- Si: the Si(001) surface with 1 Al and 3 H added, structure d2c855: PBEsol energy referenced to the starting point -1.34 eV
- MoS2: monolayer MoS2 with 2 C and 2 H added, and 2 S removed, structure 7c1d44: r2SCAN meta-GGA energy referenced to the starting point -0.54 eV
- Ru: the Ru(0001) surface with 1 C, 2 N and 2 H added, structure 06a452: PBEsol energy referenced to the starting point -0.28 eV
- SiC: 4H-SiC with 1 C and 2 N added, structure f96e6e: PBEsol energy referenced to the starting point -2.35 eV
- C: diamond with 1 N, 2 Si and 1 H added, and 4 C removed, in charge state −1, structure 5073ae: PBEsol energy referenced to the starting point 0.00 eV
- MgO: MgO with 1 C, 2 O, 1 Ti and 1 H added, and 1 Mg removed, in charge state +1, structure dd87c3: PBEsol energy referenced to the starting point -0.29 eV
- ZrO2: monoclinic ZrO2 with 2 Al and 1 O added, and 2 Zr removed, in charge state −1, structure b271d2: PBEsol energy referenced to the starting point -0.45 eV
- HfO2: monoclinic HfO2 with 1 Mg and 1 O added, in charge state +2, structure 3c5993: PBEsol energy referenced to the starting point 1.39 eV
- Ge: the Ge(001) surface with 1 O, 2 P and 2 H added, structure 3928f6: r2SCAN meta-GGA energy referenced to the starting point -0.94 eV
- TiN: the TiN(001) surface with 1 Al and 2 H added, structure 1c4712: PBEsol energy referenced to the starting point -1.07 eV
- InSe: monolayer InSe with 3 S added and 1 Se removed, structure 93ef5d: r2SCAN meta-GGA energy referenced to the starting point 0.17 eV
- Cu: the Cu(111) surface with 3 O and 3 H added, structure b06fcf: r2SCAN meta-GGA energy referenced to the starting point -3.92 eV
- BN: monolayer hexagonal BN with 1 C, 1 N and 1 H added, structure 3e098a: PBEsol energy referenced to the starting point 0.77 eV
- AlN: AlN with 3 N, 1 Sc and 1 Si added, and 2 Al removed, in charge state +1, structure 7dca50: r2SCAN meta-GGA energy referenced to the starting point 0.17 eV
- GaAs: GaAs with 2 N and 1 H added, and 2 As and 1 Ga removed, in charge state −2, structure 17218a: r2SCAN meta-GGA energy referenced to the starting point -0.50 eV
- Al2O3: α-Al2O3 with 1 O and 1 H added, in charge state −1, structure 527bf9: PBEsol energy referenced to the starting point -0.23 eV